Simulation summary

Within r2SCAN+rVV10, C$_{12}$H$_{12}$N$_4$ in P2$_1$/c is found to have an average volume per atom of 8 Å³ per atom.